DFT results

monoclinic (P21/c) HfO2 with Gd on 12.5% of the cation sites, Ce on 6.25% of the cation sites and compensating vacancies on 3.12% of the O sites, stress-free, one quasi-random Hf26Gd4Ce2O62 cell | r2SCAN+rVV10 | mean static dielectric constant at fixed strain: 18.5 | lowest principal static dielectric constant at constant strain: 16.6 | middle eigenvalue of the static dielectric tensor at fixed strain: 18.4 | greatest principal value of the static relative permittivity tensor at zero strain change: 20.6
monoclinic P21/c Hf0.5Zr0.5O2 with 12.5% cation-site Er doping and 3.12% of O sites vacant for charge compensation, zero external stress, random alloy modelled by one Hf14Zr14Er4O62 SQS | r2SCAN+rVV10 | mean static dielectric constant at fixed strain: 18.1 | lowest principal static dielectric constant at constant strain: 15.5 | middle eigenvalue of the static dielectric tensor at fixed strain: 18.5 | greatest principal value of the static relative permittivity tensor at zero strain change: 20.1
P21/c-phase Hf0.5Zr0.5O2 with an uncompensated oxygen-vacancy concentration of 1.56% of oxygen sites, +2% biaxial strain relative to the polar phase's (001) plane, lowest-energy orientation for this phase, one Hf16Zr16O63 SQS cell | GGA-PBEsol (remark: not checked against measurements) | mean static dielectric constant at fixed strain: 19.2 | clamped out-of-plane static permittivity, with the long and twofold axes both in the film plane: 22.2 | mean electronic dielectric constant: 5.30 | lowest principal static dielectric constant at constant strain: 16.1 | middle eigenvalue of the static dielectric tensor at fixed strain: 19.4 | greatest principal value of the static relative permittivity tensor at zero strain change: 22.2
tetragonal (P42/nmc) HfO2 with N on 3.12% of the anion sites and compensating vacancies on 1.56% of the O sites, stress-free, Hf32O61N2 cell | r2SCAN meta-GGA (remark: the same calculation in r2SCAN+rVV10 missed its lab check; the tetragonal cell is distorted, and is tetragonal only on average; linear only in small fields) | mean static dielectric constant at fixed strain: 46.7 | lowest principal static dielectric constant at constant strain: 19.6 | middle eigenvalue of the static dielectric tensor at fixed strain: 45.7 | greatest principal value of the static relative permittivity tensor at zero strain change: 74.8
yttrium-doped Hf0.5Zr0.5O2 in the polar Pca2_1 phase, Y on 6.25% of cation sites with compensating V_O on 1.56% of O sites, (001) film, +1% epitaxial strain, one Hf15Zr15Y2O63 SQS supercell | GGA-PBEsol (remark: not checked against measurements) | mean static dielectric constant at fixed strain: 25.2 | εzz^S (static, z along the film normal): 26.2 | mean electronic dielectric constant: 5.24 | low-frequency dielectric constant along [100], the long axis, at constant strain: 21.8 | κ along b (static, fixed strain): 27.6 | static dielectric tensor component ε33 at fixed strain, with 3 along the polar axis c: 26.2
Y/Ta co-substituted ZrO2 (monoclinic, P21/c) with cation fractions of 6.25% and 6.25%, respectively, zero external stress, random alloy modelled by one Zr28Y2Ta2O64 SQS | GGA-PBEsol | mean static dielectric constant at fixed strain: 21.0 | lowest principal static dielectric constant at constant strain: 17.0 | middle eigenvalue of the static dielectric tensor at fixed strain: 22.0 | greatest principal value of the static relative permittivity tensor at zero strain change: 23.9
Ce-substituted HfO2 with the tetragonal P42/nmc structure and an Ce cation fraction of 6.25%, zero external stress, random alloy modelled by one Hf30Ce2O64 SQS | HSE06 hybrid DFT (remark: the same calculation in r2SCAN+rVV10 missed its lab check; functionals disagree widely) | mean static dielectric constant at fixed strain: 79.0 | lowest principal static dielectric constant at constant strain: 18.5 | middle eigenvalue of the static dielectric tensor at fixed strain: 106.7 | greatest principal value of the static relative permittivity tensor at zero strain change: 111.6
gallium-doped Hf0.5Zr0.5O2 in the polar Pca2_1 phase, Ga on 18.8% of cation sites with compensating V_O on 4.69% of O sites, zero external stress, random alloy modelled by one Hf13Zr13Ga6O61 SQS | HSE06 hybrid DFT | mean static dielectric constant at fixed strain: 23.3 | low-frequency dielectric constant along [100], the long axis, at constant strain: 20.9 | κ along b (static, fixed strain): 23.8 | static dielectric tensor component ε33 at fixed strain, with 3 along the polar axis c: 25.1
tetragonal Hf0.5Zr0.5O2 in P42/nmc with Mg at 3.12% of the cation sites, compensating O vacancies at 1.56% and non-compensating O vacancies at 3.12% of the O sites, zero external stress, random alloy modelled by one Zr16Hf15MgO61 SQS | r2SCAN+rVV10 (remark: this method missed its lab check; the tetragonal cell is distorted, and is tetragonal only on average; the cell is held, and may deform if free) | mean static dielectric constant at fixed strain: 33.6 | lowest principal static dielectric constant at constant strain: 20.5 | middle eigenvalue of the static dielectric tensor at fixed strain: 37.5 | greatest principal value of the static relative permittivity tensor at zero strain change: 42.7
perovskite SrHfO3 with 2 interstitial H and 1 Sr vacancy in 8 formula units, lowest arrangement found, stress-free, space group Pm, pseudocubic axes a ≤ b ≤ c, single domain at 0 K and fixed strain | r2SCAN+rVV10 with PBEsol's Born charges and ε∞ (remark: this method missed its lab check) | mean static dielectric constant ε0: 25.8 | εs along a: 26.8 | total (electronic + ionic) dielectric constant along b: 25.2 | static permittivity parallel to the c axis: 25.4
polar orthorhombic (Pca21) Hf0.5Zr0.5O2 with Sc on 6.25% of the cation sites and Ta on 6.25% of the cation sites, stress-free, one quasi-random Hf14Zr14Sc2Ta2O64 cell | DFT-LDA | mean static dielectric constant at fixed strain: 23.1 | low-frequency dielectric constant along [100], the long axis, at constant strain: 20.5 | κ along b (static, fixed strain): 25.5 | static dielectric tensor component ε33 at fixed strain, with 3 along the polar axis c: 23.3
anatase cell of 8 TiO2 units in which dysprosium replaces 1 of the titanium atoms and fluorine replaces 1 of the oxygen atoms, lowest-energy configuration found, relaxed at zero stress, space group Cm, ideal anatase axes a ≤ b, single domain, clamped, 0 K | GGA-PBEsol (remark: the same calculation in r2SCAN+rVV10 missed its lab check; the anatase cell is probably only metastable; a very soft mode makes the permittivity uncertain along one axis; functionals disagree over twofold along one direction; the cell is polar, so this may be a frozen ferroelectric's response) | mean static dielectric constant ε0: 120 | εs along a: 45.2 | total (electronic + ionic) dielectric constant along b: 290 | static permittivity parallel to the c axis: 24.9